DFT results

Compound, Space group, System, Functional, Remark, Result
ordered AlSb0.125As0.875, "F-43m, no. 216", "B_{As} defect, an ordered alloy, on the 4b site with 4 Al neighbours at a mean 2.48 Å, in the growth that favours it most, with chemical potentials relative to the elements of -0.09 eV for B and -1.25 eV for As", r2SCAN with HSE06 band edges, not checked against measurements, "formation energy (charge -2, Fermi level at VBM) 3.88 eV; formation energy ΔE_f with the Fermi level at the center of the bandgap 2.22 eV"
one Cr atom on free-standing monolayer 1H-MoSe2 with two neighbouring empty Se columns, -, -, rev-vdW-DF2 on r2SCAN+rVV10 geometries, not checked against measurements; assumes that the spin changes freely; leaving the opening costs more, energy barrier for passing through the monolayer from its lowest-energy site 0.03 eV
"initially bare rutile SnO2(110), after replacing 2.3 O per nm² by S", -, "reaction O(surface) + H2S(g) → S(surface) + H2O(g), 1.29 nm² cell", HSE06//r2SCAN+rVV10, not checked against measurements; sensitive to the slab's thickness, mean energy of reaction for building up this coverage from zero -0.68 eV; mean reaction energy between 1.6 nm⁻² and this coverage -0.60 eV
sapphire (Al2O3), -, "La_{Al} defect, in its lowest form at each charge", DD-r2SCAN, the supercell may bias an open shell's anisotropy; not checked against measurements, "P_min (q = +1, E_F at VBM), lowest principal value of the elastic dipole tensor P_ij (P > 0 for expansion) 29.8 eV; elastic dipole tensor, middle principal component, q = +1, E_F at VBM, positive if the defect expands the lattice 30.9 eV; highest principal component of the elastic dipole tensor, P_max (charge state +1, Fermi level at the valence band maximum, positive for expansion of the host) 37.1 eV"
"the aqueous oxidation of the Si-Si bond of SiHF-Si on an edge of a ten-atom cage cut from silicon and capped with H, as on a (100) face (a cluster model of silicon) by H2O2 with F⁻", -, "3 further explicit waters, etchant at 1 mol/L, its parts already together, multistep oxidation", ωB97M-V/C-PCM//B3LYP-D4, this method missed its lab check, "free energy of the pre-reaction complex with respect to the isolated reactants at 25 °C 16.5 kJ mol⁻¹; ΔG of the first intermediate (adduct) vs. separated reactants at 25 °C 16.2 kJ mol⁻¹; Gibbs free energy of TS2 (2 H transfers) relative to the separated reactants at 25 °C 29.2 kJ mol⁻¹; Gibbs free energy change from the separated reactants to the second intermediate, an adduct, at 25 °C 14.8 kJ mol⁻¹; Gibbs energy of the third transition state relative to the separated reactants (2 Si-O bonds form, Si-Si breaks and O-O breaks, 25 °C) 58.6 kJ/mol; relative Gibbs energy of the post-reaction complex (25 °C, separated reactants as zero) -507.6 kJ mol⁻¹"
corundum-type Ga2O3, -, "P_{O} defect, charge +5, P relaxed off the site, like an interstitial beside a vacancy, no free-carrier scattering, 1e20 defects/cm³", PBEsol (partly with r2SCAN force constants) + T-matrix and Boltzmann transport, the same calculation in r2SCAN missed its lab check on dopants that give free carriers; the defect's scattering is probably a little low, average defect scattering rate of 1.5 THz phonons from the force-constant difference alone 29 ns⁻¹; average defect scattering rate of 2 THz phonons from the force-constant difference alone 120 ns⁻¹; average defect scattering rate of 3 THz phonons from the force-constant difference alone 350 ns⁻¹; average defect scattering rate of 4 THz phonons from the force-constant difference alone 230 ns⁻¹; average defect scattering rate of 6 THz phonons from the force-constant difference alone 250 ns⁻¹; average defect scattering rate of 8 THz phonons from the force-constant difference alone 250 ns⁻¹
bare monoclinic HfO2(-111), -, "Cl atom (bonded to Cl) of intact adsorbed Cl2, coverage 0.76 per nm²", PBEsol ΔSCF on r2SCAN+rVV10 geometries, "not checked against measurements; at best metastable, as a reacted form is lower; less sure, as electrons probably drifted into a level that the hole pulls down", chemical shift ΔE_b of the chlorine 2p3/2 binding energy relative to chlorine bonded to chlorine in Cl2 vapour -2.74 eV
Si(111) with adsorbed H covering the rest of the surface, -, "loss peak (mostly the Si-H stretch of SiH bonded to three Si) in the infrared difference spectrum (after less before, reacting groups only, field normal to the surface, 20 cm-1 line width) of the step B2H6(g) → BH3* + BH3(g) (at two neighbouring top atoms (bare Si and bare Si)), 1.2 nm² cell", r2SCAN+rVV10, the product may have lower forms, harmonic frequency 2148 cm^-1